Li₂MgSnSe₄ (I-4), element: Li by r²SCAN => average binding energy E_b of Li inserted into the lattice voids 1.20 eV, average open-circuit voltage (OCV) for Li insertion 1.20 V, volume expansion upon Li insertion 17.6 %, moles of Li atoms taken up per mole of host formula units 2, energy above the convex hull of competing phases when fully loaded with lithium 120 meV per atom